Computed values

Ru2AgCu3 (space group Amm2), (010) surface, 6.3 Å film by HISS -> work function 4.52 eV
GaPdMg(10-10) slab (space group P-62m, No. 189), thickness t = 21.3 Å by LDA -> work function 4.48 eV
Ga$_{2}$La$_{5}$(001) slab (space group C2/c, No. 15), thickness t = 8.7 Å by PBEsol -> work function 2.81 eV
RhRuZrMg(110) slab (space group F-43m, No. 216), thickness t = 4.5 Å by r2SCAN+D3(BJ)-ATM -> work function 4.21 eV
Ti$_{4}$SiC$_{2}$As(11-20) slab (space group P-6m2, No. 187), thickness t = 4.6 Å by vdW-DF3-opt1 -> work function 3.99 eV
Ag$_{7}$Pd$_{2}$(10-10) slab (space group P-31m, No. 162), thickness t = 4.3 Å by HSE06 (remark: doubtful) -> work function 4.25 eV
NbW2Mo4 (space group I4mm), (100) surface, 7.9 Å film by r2SCAN -> work function 3.97 eV
tellurium(001) slab (space group Pm-3m, No. 221), thickness t = 9.5 Å by LDA (remark: doubtful) -> work function 4.66 eV [measured: Te (A8, P3121): work function 4.76 eV (photoelectric)]
PdIrHfSc(110) slab (space group F-43m, No. 216), thickness t = 11.5 Å by r2SCAN+SOC -> work function 3.89 eV
Fe5Pt4Pd (space group P4/mmm), (110) surface, 5.7 Å film by r2SCAN -> work function 4.81 eV
Sc$_{2}$Te(100) slab (space group C2/m, No. 12), thickness t = 22.5 Å by HSE12s -> work function 3.64 eV
CoZrSi(100) slab (space group Pnma, No. 62), thickness t = 12.8 Å by PBEsol -> work function 4.79 eV
Ti2CO (space group I41/amd), (110) surface, 9.0 Å film by HSE06 -> work function 3.03 eV
Cu$_{4}$AuY$_{5}$(101) slab (space group P4/mmm, No. 123), thickness t = 10.2 Å by r2SCAN -> work function 3.47 eV
Cu$_{5}$Pt$_{4}$Co(100) slab (space group P-1, No. 2), thickness t = 8.5 Å by PBEsol -> work function 5.09 eV
SnFeRuZr(110) slab (space group F-43m, No. 216), thickness t = 11.1 Å by PBEsol -> work function 4.25 eV